First-principles data

zinc-blende gallium(III) arsenide, Ga-Si pair (GaAs–SiAs), charge 0, spin 1/2, about C1 symmetry, nucleus: As with 4 Ga at 2.45 to 2.47 Å, 4.04 Å from the atom with the most spin; PBEsol on HSE06 geometries (remark: sensitive to the k-mesh; the isotropic part lacks core polarization; in a test radical the isotropic part was over 25% off the all-electron value); isotropic ⁷⁵As hyperfine coupling a 25.9 MHz; axial ⁷⁵As hyperfine coupling b (A∥ = a + 2b) 20.4 MHz